With GFN1-xTB (tight binding), we obtain for B5AlN4P2 (space group R3) (-1% biaxial strain in the (0001) plane) a harmonic average of the effective mass of holes over crystal directions of 0.628 mₑ, a strain energy per atom of 2.936 meV per atom and an average in-plane stress (tensile positive) of -5.201 GPa.

Calculations on monoclinic C6N6Se3 (space group P2_1/m) with DFT-LDA yield a harmonic average of the effective mass of holes over crystal directions of 0.690 mₑ.

With r2SCAN meta-GGA, we obtain for monoclinic Cu2KRb3Sb2 (space group Pm) (-2.4% [100] uniaxial strain) (remark: doubtful) a harmonic average of the effective mass of holes over crystal directions of 2.038 mₑ.

With HSE06 hybrid DFT, we obtain for monoclinic ZrHfCd2N4 (space group P2/m) (lattice fixed to that of Mg2HfZrN4) (remark: doubtful) a harmonic average of the effective mass of holes over crystal directions of 0.544 mₑ.

With DFT (PBEsol), we obtain for NaLaTi2O6 (space group P4/mmm) (on the lattice of NaLaSn2O6) (remark: doubtful) a harmonic average of the effective mass of holes over crystal directions of 1.533 mₑ.

With HSE06 hybrid DFT, we obtain for Sr2ZrSnO6 (space group C2/m) (remark: doubtful) a harmonic average of the effective mass of holes over crystal directions of 1.944 mₑ.

With MS2, we obtain for trigonal GaMnInF6 (space group P312) a harmonic average of the effective mass of holes over crystal directions of 2.796 mₑ and a maximum site-projected spin moment of 4.496 Bohr magnetons.

Calculations on α-AgSbS2 (space group C2/c) (biaxial ε∥ = +1.2%, (100) plane) with DFT (PBEsol) (remark: doubtful) yield a harmonic average of the effective mass of holes over crystal directions of 0.858 mₑ.

With r2SCAN meta-GGA, we obtain for triclinic SnCd2Pb2Se5 (space group P-1) (external pressure of 2 GPa) a harmonic average of the effective mass of holes over crystal directions of 0.345 mₑ.

With r2SCAN+SOC, we obtain for triclinic MnC18N5H16O4 (space group P-1) (uniaxial ε_[001] = +4.5%, ε⊥ = 0) (remark: doubtful) a harmonic average of the effective mass of holes over crystal directions of 1.435 mₑ.

Calculations on orthorhombic Cs2Te3 (space group Cmc2_1) (-2% [100] uniaxial strain) with r2SCAN meta-GGA yield a harmonic average of the effective mass of holes over crystal directions of 1.188 mₑ, a strain energy per atom of 1.060 meV per atom and a uniaxial stress (+ tensile, − compressive) of -0.345 GPa.

Calculations on rhombohedral AlLaP2O6 (space group R-3m) with r2SCAN meta-GGA (remark: doubtful) yield a harmonic average of the effective mass of holes over crystal directions of 1.980 mₑ.

With PBEsol+D3(BJ), we obtain for rhombohedral Au3NO3Se (space group R3c) a harmonic average of the effective mass of holes over crystal directions of 0.996 mₑ.

With rVV10, we obtain for C26H10F2N4S2 (space group P-1) (remark: doubtful) a harmonic average of the effective mass of holes over crystal directions of 1.931 mₑ.

Calculations on AgCNS (space group C2/c) (-0.5% biaxial strain in the (100) plane) with r2SCAN meta-GGA yield a harmonic average of the effective mass of holes over crystal directions of 1.354 mₑ, a strain energy per atom of 0.086 meV per atom and an average in-plane stress (tensile positive) of -0.080 GPa.

Calculations on tetragonal AgK5O2Se (space group P4/mmm) (+2% [001] uniaxial strain) with DFT (PBEsol) (remark: doubtful) yield a harmonic average of the effective mass of holes over crystal directions of 2.157 mₑ.